Calculated properties

Compound; Space group; Functional; Computed energy gap [eV]
C18H15N3O; #4; HSE; 3.83